r²SCAN gives ZnTe in P6422 a mass per unit volume of 6.18 g/cm3, an E_hull (compound itself excluded from the hull) of 161 meV atom⁻¹ and a cohesion energy of 2.28 eV atom⁻¹. Experimentally, ZnTe (F-43m) has a cohesive energy of 2.4 eV per atom. Experimentally, ZnTe (cubic, F-43m) has a density of 5.636 g/cm³ (single crystal, 298 K).

r²SCAN+U predicts that VMoCl4F2 in #12 has a mass per unit volume of 3.14 g/cm3.

r²SCAN+rVV10 gives caesium metaphosphate in #4 a mass per unit volume of 3.75 g/cm3, an E_hull (compound itself excluded from the hull) of 23 meV atom⁻¹ and a cohesion energy of 5.05 eV atom⁻¹.

r²SCAN predicts that Li8GdCu in #51 has a mass per unit volume of 2.16 g/cm3, an E_hull (compound itself excluded from the hull) of 38 meV atom⁻¹, a cohesion energy of 2.05 eV atom⁻¹ and an electronic density of states at the Fermi level N(E_F) of 0.48 per eV per atom.

r²SCAN gives Ca3IrPd2In3 in P-62m (no spin) a mass per unit volume of 7.21 g/cm3, a cohesion energy of 3.89 eV atom⁻¹ and an electronic density of states at the Fermi level N(E_F) of 0.40 per eV per atom.

r²SCAN gives ordered In0.5Al0.5SiO3 in #4 a mass per unit volume of 3.04 g/cm3, an E_hull (compound itself excluded from the hull) of 38 meV atom⁻¹ and a cohesion energy of 6.00 eV atom⁻¹.

r²SCAN predicts that NaBa11Nd6Zn36 in #44 has a mass per unit volume of 5.87 g/cm3 and an electronic density of states at the Fermi level N(E_F) of 0.632 per eV per atom.

r²SCAN+rVV10 predicts that hexagonal GST-124 in #166 has a mass per unit volume of 6.33 g/cm3, an E_hull (compound itself excluded from the hull) of 8 meV atom⁻¹ and a cohesion energy of 2.91 eV atom⁻¹. In the lab, it shows a density of 6.467 g/cm³ (stable, layered, calculated from lattice parameters).

r²SCAN gives Mn3Fe2WO9 in #185 a mass per unit volume of 6.21 g/cm3 and a cohesion energy of 5.45 eV atom⁻¹.

r²SCAN predicts that Na2CrS2 in Cmc21 has a mass per unit volume of 2.60 g/cm3, an E_hull (compound itself excluded from the hull) of 90 meV atom⁻¹ and a cohesion energy of 3.41 eV atom⁻¹.

GGA-PBE predicts that cupric sulfide in #227 has a mass per unit volume of 5.49 g/cm3, an E_hull (compound itself excluded from the hull) of 857 meV atom⁻¹, a cohesion energy of 2.64 eV atom⁻¹ and an electronic density of states at the Fermi level N(E_F) of 0.82 per eV per atom. As measured, CuS (P63/mmc) has a cohesive energy of 668 kJ/mol (heats of formation). As measured, CuS (covellite, P63/mmc) has a density of 4.6 g/cm³.

r²SCAN gives KBaZn2P2 in #194 (spin-restricted) a mass per unit volume of 4.19 g/cm3, a cohesion energy of 2.80 eV atom⁻¹ and an electronic density of states at the Fermi level N(E_F) of 0.33 per eV per atom.